Relaxed structures from a DFT study of Tc on Si's site in SiO2 (P3221)

They can include metastable forms and reference structures, such as a clean host or a free molecule. Learned potentials proposed many of the starting structures, and made any amorphous part.

A periodic cell (O96Si47Tc, net moment 3 μB), relaxed in HSE06:
144
Lattice="-12.2981 4.2602 0 -2.4596 -12.7805 0 7.3788 4.2602 10.8321" pbc="T T T"
Si -6.079 -10.543 0
Tc -13.345 -6.061 -0.001
Si -8.431 -6.313 0.054
O -11.544 -6.329 0.501
O -2.171 -6.044 0.516
O -4.627 -10.311 0.646
O -6.935 -6.04 0.583
O -4.64 -1.772 0.64
O -7.09 2.487 0.64
O -9.571 -1.778 0.679
O -12.007 2.528 0.655
O -12.047 -2.551 1.115
O -7.098 -2.499 1.148
O -2.174 -2.481 1.147
O -9.551 1.734 1.133
O -4.545 -6.756 1.192
O -4.631 1.746 1.153
O -2.148 -10.976 1.338
O -9.223 -6.85 1.361
Si -1.212 -6.523 1.726
Si -10.75 -6.675 1.85
Si -6.011 -6.524 1.818
Si -8.541 -2.265 1.819
Si -3.628 -2.255 1.798
Si -10.993 2.004 1.792
Si -6.08 2.003 1.8
Si -3.664 -10.747 1.856
O -1.721 -7.901 2.397
O -11.527 0.623 2.422
O -11.357 -8.003 2.522
O -6.536 -7.895 2.481
O -9.045 -3.647 2.469
O -4.135 -3.627 2.467
O -6.604 0.634 2.458
O -1.715 0.648 2.487
O -10.862 -5.481 2.934
O -1.141 -5.376 2.859
O -5.979 3.132 2.944
O -3.643 -9.607 2.998
O -5.987 -5.393 2.969
O -8.451 -1.145 2.974
O -3.56 -1.14 2.961
O 1.412 -1.142 2.951
Si -7.497 -8.529 3.613
Si -2.634 -8.502 3.591
Si -9.983 -4.308 3.6
Si -0.181 -4.281 3.551
Si -5.068 -4.247 3.628
Si -7.523 -0.001 3.619
Si -2.631 -0.013 3.632
Si -9.946 4.237 3.622
O -3.517 -7.334 4.244
O -10.989 -3.214 4.218
O -1.082 -3.139 4.237
O 1.422 1.151 4.209
O -8.439 -7.399 4.266
O -6.01 -3.119 4.286
O -8.473 1.125 4.269
O -3.58 1.093 4.309
O -1.684 -9.151 4.723
O 0.734 -4.962 4.687
O -9.051 -4.899 4.775
O -4.136 -4.86 4.793
O -6.567 -0.609 4.767
O -1.668 -0.643 4.76
O -9.1 3.612 4.84
O -4.138 3.6 4.787
Si 1.263 -6.326 5.35
Si -8.533 -6.28 5.419
Si -3.61 -6.243 5.423
Si -6.073 -1.987 5.437
Si -1.134 -2.019 5.396
Si -8.553 2.23 5.441
Si 1.3 2.254 5.38
Si -3.646 2.221 5.457
O -9.56 -1.831 5.941
O 0.32 -1.776 6.041
O -7.085 -6.033 6.074
O -2.162 -6.005 6.08
O -4.618 -1.776 6.095
O -2.198 2.44 6.12
O -7.095 2.486 6.066
O 2.739 2.501 6.057
O 0.28 1.739 6.52
O -4.621 -6.788 6.553
O 0.291 -6.779 6.553
O -2.132 -2.508 6.561
O 2.754 -2.544 6.603
O -7.102 -2.426 6.597
O -4.658 1.733 6.614
O -7.095 6.002 6.561
Si -6.067 -6.544 7.213
Si -1.151 -6.528 7.221
Si -3.58 -2.292 7.218
Si 1.302 -2.251 7.233
Si -8.59 -2.211 7.17
Si -6.113 2 7.245
Si -1.143 1.959 7.24
Si 3.754 2.007 7.21
O -4.047 -3.708 7.825
O -1.673 -7.912 7.855
O 3.242 -7.841 7.872
O 0.758 -3.617 7.881
O -6.671 0.648 7.92
O -1.611 0.577 7.929
O 3.24 0.642 7.888
O -4.128 4.862 7.864
O 3.64 -5.268 8.244
O 3.849 3.142 8.348
O -5.967 -5.426 8.367
O -1.061 -5.425 8.392
O -3.497 -1.192 8.401
O 1.367 -1.104 8.367
O -6.033 3.141 8.378
O -1.051 3.09 8.386
Si 2.318 -8.507 9.01
Si -5.014 -4.286 8.981
Si -0.141 -4.277 9.04
Si 4.497 -4.116 8.967
Si 2.272 0.049 9.034
Si -5.064 4.247 9.024
Si -0.145 4.258 9.021
Si -2.551 -0.069 9.071
O -5.964 -3.083 9.495
O 3.592 -2.882 9.482
O 1.318 1.205 9.622
O -1.092 5.401 9.642
O 1.361 -7.399 9.674
O -1.083 -3.164 9.719
O -3.514 1.059 9.704
O -5.974 5.391 9.691
O -4.139 -4.892 10.187
O 0.808 -4.895 10.186
O -4.126 3.582 10.154
O 5.715 3.637 10.156
O 0.774 3.678 10.214
O 5.157 -4.679 10.314
O -1.653 -0.694 10.259
O 3.156 -0.498 10.274
Si 3.702 -1.926 10.787
Si -3.621 2.214 10.827
Si 1.281 2.279 10.827
Si 6.225 2.268 10.828
Si -1.161 6.503 10.818

A periodic cell (O96Si47Tc, charge -1, net moment 4 μB), relaxed in HSE06:
144
Lattice="-12.2981 4.2602 0 -2.4596 -12.7805 0 7.3788 4.2602 10.8321" pbc="T T T"
Si -5.992 -10.524 0.019
Si -8.519 -6.263 0.027
Si -11.002 -2.036 0.001
Si -6.08 -2 0.001
O -2.154 -5.983 0.65
O -12.011 2.417 0.61
O -7.105 2.562 0.614
O -4.537 -10.381 0.688
O -7.067 -5.991 0.672
O -9.554 -1.759 0.655
O -4.639 -1.779 0.678
O -11.9 -5.471 1.03
O -4.605 -6.759 1.127
O -7.095 -2.513 1.142
O -4.621 1.832 1.137
O -9.549 -6.722 1.17
O -11.996 -2.489 1.178
O -2.179 -2.508 1.154
O -9.54 1.775 1.169
O -2.11 -11.341 1.422
Si -6.047 -6.523 1.796
Si -1.159 -6.526 1.797
Si -3.628 -2.299 1.824
Si -8.537 -2.242 1.806
Si -11.008 2 1.793
Si -6.085 2.063 1.761
Si -3.563 -10.92 1.888
Si -10.95 -6.367 1.922
O -6.571 -7.911 2.417
O -1.715 -7.911 2.396
O -11.597 -7.788 2.366
O -6.589 0.674 2.403
O -4.107 -3.703 2.455
O -9.032 -3.616 2.48
O 0.798 -3.635 2.479
O -1.805 0.562 2.533
O -8.44 -1.1 2.942
O 1.322 -1.104 2.909
O -6.027 3.174 2.93
O -3.538 -9.721 2.997
O -5.97 -5.438 2.987
O -1.07 -5.427 2.979
O -3.609 -1.223 3.025
O -10.651 -5.541 3.284
Si -10.056 4.334 3.507
Si -2.605 -8.553 3.578
Si -7.523 -8.495 3.581
Si -5.038 -4.3 3.634
Si -0.142 -4.278 3.62
Si -7.486 0.032 3.581
Si -9.835 -4.243 3.73
Si -2.707 -0.064 3.687
O -3.515 -7.389 4.222
O -8.417 -7.323 4.226
O -10.817 -3.124 4.336
O -5.956 -3.14 4.259
O -1.093 -3.148 4.261
O -3.642 1.076 4.329
O 1.317 1.15 4.265
O -8.394 1.168 4.267
O -9.09 3.691 4.626
O -1.641 -9.112 4.749
O -6.522 -0.628 4.688
O -4.131 3.63 4.721
O -4.136 -4.93 4.815
O 0.787 -4.894 4.785
O -1.777 -0.683 4.85
O -8.807 -4.758 4.865
Si -8.534 2.37 5.334
Si -3.593 -6.321 5.423
Si -8.456 -6.233 5.417
Si -1.206 -2.061 5.448
Si -6.053 -1.996 5.395
Si -3.664 2.259 5.421
Si 1.29 2.278 5.408
Si 1.336 -6.245 5.465
O -7.091 2.788 5.935
O -6.994 -6.127 6.062
O -2.155 -6.039 6.092
O -4.617 -1.76 6.085
O 0.243 -1.776 6.082
O -9.543 -1.68 6.146
O -2.213 2.489 6.076
O 2.741 2.494 6.063
O -7.097 -2.467 6.52
O 2.755 -2.376 6.498
O -7.066 6.081 6.531
O -4.572 -6.924 6.555
O 0.308 -6.773 6.588
O -2.196 -2.622 6.59
O -4.705 1.838 6.572
O 0.269 1.816 6.568
Si -6.194 2.124 7.102
Si -6.023 -6.688 7.211
Si -1.132 -6.51 7.248
Si -3.642 -2.323 7.246
Si 1.317 -2.215 7.198
Si -1.183 2.024 7.226
Si 3.781 2.027 7.197
Si -8.503 -2.234 7.259
O -6.949 0.766 7.475
O -4.163 4.726 7.817
O -1.658 -7.877 7.913
O -4.217 -3.685 7.867
O -9.05 -3.626 7.855
O 0.857 -3.599 7.882
O -1.67 0.632 7.867
O 3.294 0.642 7.861
O 1.387 -1.086 8.346
O -5.932 -5.628 8.396
O -1.005 -5.377 8.388
O 3.899 -5.414 8.445
O -3.482 -1.199 8.391
O -6.103 3.085 8.397
O 3.839 3.146 8.354
O -1.099 3.154 8.379
Si -7.448 0.092 8.86
Si 2.332 -8.517 9.018
Si -5.217 -4.314 8.993
Si -0.056 -4.251 9.045
Si -2.583 -0.027 9.027
Si 2.343 0.023 9.008
Si -5.11 4.195 9.015
Si -0.163 4.284 9.046
O -6.344 -3.293 9.431
O -6.021 5.363 9.645
O 1.403 -7.392 9.695
O -1.01 -3.151 9.729
O 3.892 -3.127 9.661
O -6.153 -0.309 9.675
O -3.501 1.118 9.675
O 1.411 1.166 9.655
O -1.09 5.437 9.678
O 0.919 -4.878 10.168
O -4.24 -4.839 10.199
O -1.615 -0.634 10.161
O 3.257 -0.626 10.164
O -4.172 3.587 10.172
O 0.76 3.641 10.204
O 5.698 3.595 10.166
Si 3.792 -2.007 10.804
Tc -6.031 -1.908 10.811
Si 6.207 2.219 10.81
Si -1.196 6.579 10.822

A periodic cell (O96Si47Tc, charge -3, net moment 4 μB), relaxed in HSE06:
144
Lattice="-12.2981 4.2602 0 -2.4596 -12.7805 0 7.3788 4.2602 10.8321" pbc="T T T"
Si -5.992 -10.542 0.028
Si -8.56 -6.257 0.021
Si -6.06 -2.007 0.01
Si -8.586 2.341 -0.001
O -9.532 -1.732 0.645
O -12.005 2.412 0.61
O -7.114 2.592 0.629
O -4.542 -10.436 0.688
O -7.117 -6.02 0.709
O -2.152 -5.918 0.692
O -4.624 -1.757 0.692
O -4.618 -6.759 1.104
O -9.665 -6.676 1.096
O -4.635 1.828 1.141
O -12.071 -5.372 1.151
O -7.082 -2.507 1.154
O -2.167 -2.507 1.165
O -11.982 -2.432 1.167
O -9.534 1.766 1.181
O -2.073 -11.5 1.424
Si -3.491 -10.962 1.839
Si -6.05 -6.532 1.794
Si -1.14 -6.491 1.807
Si -3.615 -2.29 1.834
Si -8.53 -2.23 1.805
Si -11.003 2.003 1.797
Si -6.094 2.079 1.769
Si -11.057 -6.316 1.884
O -6.544 -7.923 2.439
O -1.703 -7.862 2.401
O -11.608 -7.772 2.372
O -4.098 -3.702 2.447
O -6.599 0.689 2.413
O -9.036 -3.605 2.468
O -11.489 0.621 2.477
O -1.8 0.574 2.557
O -3.471 -9.741 2.941
O -8.446 -1.09 2.945
O 1.324 -1.121 2.931
O -6.028 3.19 2.94
O -5.965 -5.437 2.977
O -1.052 -5.416 3.01
O -3.603 -1.222 3.041
O -10.634 -5.551 3.269
Si -2.581 -8.561 3.546
Si -10.068 4.345 3.497
Si -7.516 -8.488 3.596
Si -5.026 -4.305 3.626
Si -0.126 -4.261 3.632
Si -7.493 0.04 3.591
Si -9.848 -4.243 3.712
Si -2.704 -0.051 3.697
O -3.521 -7.428 4.217
O -8.392 -7.3 4.235
O -1.089 -3.13 4.249
O -10.831 -3.114 4.312
O -5.937 -3.143 4.257
O -3.66 1.075 4.34
O 1.3 1.136 4.288
O -8.398 1.173 4.282
O -9.085 3.705 4.615
O -1.606 -9.101 4.721
O -6.531 -0.635 4.692
O -4.142 3.63 4.744
O -4.122 -4.951 4.796
O 0.802 -4.872 4.802
O -8.817 -4.737 4.859
O -1.804 -0.681 4.882
Si -8.542 2.389 5.337
Si -3.593 -6.348 5.407
Si -8.448 -6.204 5.422
Si -6.059 -2.004 5.399
Si -3.682 2.254 5.437
Si 1.303 2.293 5.398
Si 1.342 -6.245 5.455
Si -1.244 -2.074 5.459
O -7.101 2.807 5.947
O 2.759 2.502 6.048
O -6.991 -6.07 6.077
O -2.159 -6.059 6.085
O 0.197 -1.79 6.112
O -9.534 -1.698 6.131
O -4.637 -1.744 6.101
O -2.224 2.492 6.078
O -4.585 -6.937 6.533
O -7.11 -2.507 6.5
O 2.729 -2.353 6.489
O -7.055 6.095 6.537
O 0.31 -6.773 6.577
O -2.249 -2.684 6.561
O -4.726 1.832 6.586
O 0.281 1.877 6.574
Si -6.219 2.121 7.119
Si -6.018 -6.66 7.218
Si -1.128 -6.508 7.243
Si 1.298 -2.216 7.203
Si 3.784 2.025 7.192
Si -1.175 2.063 7.225
Si -8.505 -2.258 7.26
Si -3.666 -2.316 7.265
O -7.013 0.793 7.485
O 3.204 -7.906 7.832
O 3.291 0.631 7.835
O -4.187 4.745 7.786
O -1.639 -7.875 7.92
O -4.283 -3.627 7.934
O 0.874 -3.603 7.903
O -1.619 0.669 7.877
O -3.396 -1.165 8.347
O 1.358 -1.074 8.34
O -5.882 -5.643 8.419
O -1.004 -5.369 8.379
O 3.892 -5.425 8.422
O -6.102 3.089 8.411
O 3.821 3.127 8.367
O -1.116 3.198 8.373
Si -7.34 -0.015 8.871
Si 2.313 -8.523 9.02
Si -2.546 0.003 9.021
Si 2.363 -0.004 8.995
Si -5.107 4.211 9.002
Si -5.297 -4.26 9.063
Si -0.055 -4.253 9.058
Si -0.152 4.298 9.053
O -6.56 -3.381 9.404
O -5.947 -0.497 9.411
O -6.02 5.373 9.644
O 1.374 -7.401 9.689
O -1.016 -3.149 9.727
O -3.472 1.142 9.671
O 1.459 1.133 9.693
O -1.065 5.452 9.695
O 4.059 -3.26 9.786
O 3.303 -0.72 10.082
O -4.141 3.616 10.146
O 0.912 -4.888 10.183
O -4.281 -4.834 10.228
O -1.573 -0.603 10.151
O 0.772 3.621 10.192
O 5.67 3.591 10.175
Si 3.839 -2.06 10.81
Tc -6.051 -1.976 10.767
Si 6.211 2.227 10.814
Si -3.602 2.254 10.82

A periodic cell (O96Si47Tc, charge -2, net moment 3 μB), relaxed in HSE06:
144
Lattice="-12.2981 4.2602 0 -2.4596 -12.7805 0 7.3788 4.2602 10.8321" pbc="T T T"
Si -6.116 -10.569 0.042
Si -13.447 -6.237 0.006
Si -8.573 -6.246 0.038
Si -11.006 -1.994 0.004
Si -1.163 -2.005 0.007
Si -8.549 2.214 0.028
O -2.203 -6.054 0.542
O -7.095 -6.04 0.638
O -4.661 -1.822 0.587
O -4.668 -10.293 0.691
O -12.006 -5.971 0.663
O -9.572 -1.758 0.688
O -7.101 2.425 0.699
O -12.023 2.463 0.693
O -4.638 -6.774 1.138
O -12.06 -2.473 1.116
O -7.116 -2.517 1.124
O -2.201 -2.494 1.134
O -2.181 -10.974 1.153
O -9.552 -6.653 1.249
O -4.636 1.636 1.192
O -9.572 1.713 1.164
Si -3.629 -10.769 1.823
Si -6.084 -6.525 1.791
Si -1.221 -6.484 1.75
Si -8.549 -2.285 1.828
Si -3.656 -2.256 1.766
Si -6.074 1.952 1.849
Si -11.024 -6.443 1.857
Si -11.016 1.945 1.853
O -11.543 -7.856 2.428
O -1.72 -7.871 2.409
O -6.579 -7.892 2.479
O -9.042 -3.676 2.452
O 0.776 -3.681 2.511
O -4.165 -3.617 2.451
O -1.653 0.626 2.484
O -6.576 0.603 2.554
O -1.241 -5.307 2.832
O -6.014 -5.395 2.938
O -3.588 -1.096 2.885
O -5.979 3.129 2.948
O -3.558 -9.642 2.972
O -10.994 -5.343 3.016
O -8.43 -1.156 2.977
O 1.404 -1.154 2.967
Si -7.528 -8.512 3.626
Si -2.595 -8.51 3.598
Si -5.09 -4.259 3.599
Si -10.072 -4.145 3.642
Si -2.629 -0.02 3.601
Si -9.95 4.241 3.605
Si -0.175 -4.385 3.681
Si -7.511 -0.05 3.699
O -10.97 -2.959 4.124
O -3.561 1.131 4.245
O -8.452 -7.366 4.268
O -3.518 -7.387 4.286
O -1.091 -3.157 4.272
O -6.027 -3.145 4.275
O 1.412 1.096 4.293
O -8.435 1.09 4.35
O -1.647 -9.168 4.716
O -4.161 -4.892 4.748
O -8.931 3.623 4.68
O -9.137 -4.864 4.773
O -6.554 -0.675 4.837
O -1.748 -0.682 4.761
O -4.146 3.624 4.784
Tc 1.265 -5.566 5.287
Si -3.641 -6.253 5.423
Si -8.584 -6.22 5.406
Si -1.117 -2.026 5.419
Si -3.602 2.244 5.41
Si -8.442 2.287 5.445
Si 1.332 2.257 5.406
Si -6.018 -2.055 5.47
O 1.383 -3.818 5.885
O -9.162 -1.798 5.886
O -4.514 -1.817 6.004
O -6.921 2.512 5.962
O -2.129 2.488 6.005
O -7.133 -5.96 6.07
O -2.249 -5.95 6.134
O 0.285 -1.643 6.068
O 2.766 2.528 6.068
O -4.69 -6.765 6.535
O 0.249 -6.616 6.531
O -2.096 -2.533 6.617
O -4.546 1.747 6.622
O 0.316 1.792 6.568
O -7.095 6.011 6.574
O -6.863 -2.578 6.737
O 2.977 -2.233 6.742
Si 1.353 -2.493 7.03
Si -6.119 -6.48 7.207
Si -1.162 -6.437 7.23
Si -8.416 -2.294 7.169
Si -3.555 -2.274 7.22
Si -6.031 2.004 7.203
Si -1.142 2.018 7.193
Si 3.756 2.013 7.234
O -6.597 0.645 7.846
O -1.664 -7.845 7.867
O -9.003 -3.646 7.855
O -4.1 -3.625 7.911
O -1.673 0.662 7.866
O 3.22 0.653 7.873
O -4.171 4.919 7.853
O 0.825 -3.55 8.183
O 1.337 -1.196 8.221
O -3.529 -1.116 8.349
O -1.098 3.17 8.319
O 3.896 -5.463 8.38
O -5.988 -5.381 8.379
O -1.138 -5.355 8.432
O -5.99 3.123 8.366
O 3.861 3.14 8.382
Si 2.222 -0.099 8.912
Si 2.351 -8.501 9.005
Si -5.043 -4.261 9.049
Si -7.523 -0.022 8.994
Si -2.596 0.014 9.015
Si -5.07 4.267 9.019
Si -0.135 4.27 8.994
Si -0.206 -4.246 9.142
O 1.309 1.051 9.63
O 1.409 -7.376 9.676
O 3.793 -3.202 9.657
O -5.972 -3.139 9.726
O -3.532 1.143 9.679
O -6.005 5.391 9.685
O -1.08 5.37 9.691
O -1.226 -3.177 9.798
O 3.171 -0.684 10.105
O 0.781 3.578 10.124
O -4.131 -4.924 10.204
O -6.555 -0.611 10.151
O -1.673 -0.617 10.174
O -4.107 3.646 10.153
O 5.731 3.64 10.178
O 0.642 -4.938 10.339
Si 3.709 -2.038 10.763
Si 1.265 2.181 10.769
